Simulation summary

When orthorhombic CuPdPtCr (space group No. 22) is calculated with hybrid DFT (HSE06), the net spin moment is 0.84 μ_B/atom.

We ran DFT (PBEsol) on B2 CoSi (under uniaxial strain of -0.5% in the [001] direction) and found that its net spin moment is 0.24 μ_B/atom.

When tetragonal Ga2Ir2Gd (space group No. 139) is calculated with PBEsol+SOC, the net spin moment is 1.41 μ_B/atom.

We ran DFT (r2SCAN) on orthorhombic Pt3FeB2 (space group No. 42) and found that its net spin moment is 0.51 μ_B/atom.

We ran LDA+U on tetragonal EuAs2O4I (space group No. 123) and found that its net spin moment is 0.75 μ_B/atom.

When tetragonal PdNiPt4Fe6 (space group No. 139) is calculated with optPBE-vdW, the net spin moment is 1.63 μ_B/atom.

When tetragonal AgEuSF (space group No. 129) is calculated with HSE12s, the net spin moment is 1.75 μ_B/atom.

We ran DFT (PBEsol) on MnCr2Se4 (space group P-1) (-3% biaxial strain in the (001) plane) and found that its net spin moment is 0.00 μ_B/atom.

When Fe3GaGe2 (space group Cmmm) is calculated with DFT (LDA), the net spin moment is 0.73 μ_B/atom.

When VMoS2Se2 (space group P-6m2) is calculated with DFT (PBEsol), the net spin moment is 0.12 μ_B/atom.

When D019 WCo3 (space group P63/mmc) (-3% biaxial strain in the (10-10) plane) is calculated with DFT (PBEsol), the net spin moment is 0.09 μ_B/atom.

We ran hybrid DFT (HSE06) on tetragonal Bi2Mn2Ba (space group No. 139) (under 1.5 GPa pressure) and found that its net spin moment is 0.00 μ_B/atom.